Simulation summary

Si(100)-(2×1), with one H on each dimer atom, surface Si atom (bonded to 3 Si, and to Cl of the adsorbate; level with the adsorbate-free surface's top heavy atom) beside the adsorbed product of the step Si-H* + MoCl5 → Si-Cl* + MoHCl4, coverage 0.85 per nm²; r²SCAN on r²SCAN+rVV10 geometries (remark: the product may have lower forms); net Bader charge of the silicon atom in the ground state 0.53 e; Bader charge of Si with the core hole (hole charge included) -0.55 e
alpha-quartz SiO2 in P3_221, S_O–Cu_i, in the q = +1 charge state; r2SCAN; Bader charge of one Si atom 2.2 Å from the defect center 3.15 e; Bader charge of one Si atom 2.3 Å from the defect center 3.15 e; Bader charge of one O atom 2.5 Å from the defect center -1.63 e; q_Bader(O) averaged over 2 atoms 2.8 Å from the defect center -1.62 e; Bader charge of one O atom 2.9 Å from the defect center -1.59 e; Bader charge of one O atom 3.0 Å from the defect center -1.62 e
beta-Si3N4 in P6_3/m, Ge_Si–V_N, charge +1, on the N site with 3 Si at 1.73 to 1.74 Å, atom: Si with 3 N at 1.72 to 1.75 Å, 1.7 Å from the defect; r2SCAN (remark: the vacancy's electrons may be shared out unevenly); net Bader charge on Si in the ground state 2.51 e; Δq_Bader(Si) relative to the pristine bulk -0.60 e